Simulation summary

MVS predicts that the point defect Hf(Y) (next to 8 Mg and 6 Y) in SrMg5Y4 (P4/mmm) (1-in-16 replacement) has a density of states within about 0.4 eV of the Fermi level of 0.799 states/eV per atom. DFT (PBEsol) predicts that the point defect Hg(Al) in NiAs-type aluminium arsenide (1-in-18 replacement) has a density of states within about 0.4 eV of the Fermi level of 0.241 states/eV per atom. WC gives the point defect Nb(Ti) in TiTaCr4 (F-43m) (1-in-4 replacement) a density of states within about 0.4 eV of the Fermi level of 0.868 states/eV per atom. optB88-vdW predicts that a neutral Co interstitial in Sc3RuCoGa4 (P3) (27-atom cell) has a density of states within about 0.4 eV of the Fermi level of 0.554 states/eV per atom. hybrid DFT (HSE06) gives Ta8Ir (I4/mmm) a density of states within about 0.4 eV of the Fermi level of 0.751 states/eV per atom. DFT (PBEsol) gives the point defect Ti(Ta) (next to 8 Mo and 6 Ta) in Ta3Mo5 (I4mm) (1-in-12 replacement) a density of states within about 0.4 eV of the Fermi level of 0.561 states/eV per atom. DFT (r2SCAN) predicts that ordered PtIn0.5Ga1.5 (Pn-3m) (remark: doubtful) has a density of states within about 0.4 eV of the Fermi level of 0.331 states/eV per atom. r²SCAN+SOC predicts that Ta4GeS7 (R3m) (far configuration) has a density of states within about 0.4 eV of the Fermi level of 0.472 states/eV per atom. TM gives a neutral Ca interstitial in CaLa2Pd2 (P4/mbm) (30-atom cell) a density of states within about 0.4 eV of the Fermi level of 0.883 states/eV per atom. DFT (r2SCAN) predicts that the point defect Tl(Ga) in TaZn2Ga4 (I4/mmm) (1-in-16 replacement) has a density of states within about 0.4 eV of the Fermi level of 0.341 states/eV per atom. HISS gives the point defect V(Si)^{×} in La2CuSi (R3m) (32-site supercell) a density of states within about 0.4 eV of the Fermi level of 0.666 states/eV per atom. rev-vdW-DF2 predicts that Ga substituting for Sb in A15 V3Sb (Pm-3n) (1 in 8) has a density of states within about 0.4 eV of the Fermi level of 1.063 states/eV per atom.